Calculated properties

MgZnF4 (space group I41md) | DFT-LDA (remark: doubtful: it includes the strain energy of another functional's geometry) | ΔE_mix vs. P42/mnm MgF2 and P42/mnm ZnF2: 1.697 meV/atom